{"compound": "simmonsite (Na2LiAlF6)", "method": "r2SCAN", "isochoric specific heat at 298 K [J/(g K)]": 1.05}
{"compound": "MgZn4O5", "space_group": "P3m1", "system": "at 600 K", "method": "r2SCAN", "lattice thermal conductivity [W/(m K)]": 13, "isotopically pure lattice thermal conductivity [W/(m K)]": 14, "lattice thermal conductivity in 100 nm grains [W/(m K)]": 9.2, "lattice thermal diffusivity [mm²/s]": 4.0, "isochoric heat capacity [MJ/(m³ K)]": 3.28, "heat capacity weighted anharmonic linewidth percent of frequency": 2.1}
{"compound": "Sr4HfTi3O12", "space_group": "Cmmm", "system": "holes", "method": "r2SCAN+SOC", "Seebeck coefficient at 300 K (doping 1e+18 per cm³) [μV/K]": 722, "Seebeck coefficient at 300 K (doping 1e+19 per cm³) [μV/K]": 524, "Seebeck coefficient at 300 K (doping 1e+20 per cm³) [μV/K]": 328, "Seebeck coefficient at 300 K (doping 1e+21 per cm³) [μV/K]": 149}
{"compound": "zinc-blende gallium phosphide", "system": "at T = 600 K", "method": "r2SCAN", "frequency below which heat is carried (50%) [cm-1]": 71, "frequency below which heat is carried (90%) [cm-1]": 121}
{"compound": "orthorhombic Sr2VO4Cl", "space_group": "Pbcm", "system": "at T = 300 K", "method": "r2SCAN", "lattice thermal conductivity [W/(m K)]": 2.1, "isotopically pure lattice thermal conductivity [W/(m K)]": 2.1, "lattice thermal conductivity in 100 nm grains [W/(m K)]": 1.8, "lattice thermal diffusivity [mm²/s]": 1.1, "isochoric heat capacity [MJ/(m³ K)]": 1.88, "heat capacity weighted anharmonic linewidth percent of frequency": 2.6}
{"compound": "RbMoBr6", "space_group": "C2/c", "method": "r2SCAN+U+rVV10", "remark": "may be too low, without LO-TO splitting", "highest phonon frequency [cm-1]": 262}
{"compound": "orthorhombic Ca4AsNTe", "space_group": "Cmcm", "system": "Ca 2p level, reference: calcium, in space group 225", "method": "r2SCAN", "binding energy from the valence band top [eV]": 345.48, "binding energy shift [eV]": -0.72, "initial state part of the shift [eV]": -1.96, "screening part of the shift [eV]": 1.23}
{"compound": "Ba2Nb2O7", "space_group": "Cmc21", "method": "r2SCAN", "remark": "signs depend on the cell's orientation", "second-harmonic coefficient (d33) [pm/V]": 6.57, "second-harmonic coefficient (d31) [pm/V]": 4.62, "second-harmonic coefficient (d32) [pm/V]": -1.15}